DFT results

Task: estimate the r²SCAN result for the neutral Al_Fe defect in rhombohedral AlBi2FeO6 (No. 148) (40-atom host supercell, chemical potentials taken from the elemental phases) (remark: not the ground state).
Answer: E_f -4.19 eV

Q: What does SevenNet-l3i5 (machine-learned potential) give for Zr2Ni2In (Cmmm)?
A: The G_Hill is 30.59 GPa, the E_VRH is 83.54 GPa, the νH is 0.366, the polycrystalline longitudinal sound velocity is 4.332 km s⁻¹, the aggregate shear-wave velocity VS is 1.993 km s⁻¹ and the Debye temperature derived from elastic moduli is 255.6 K.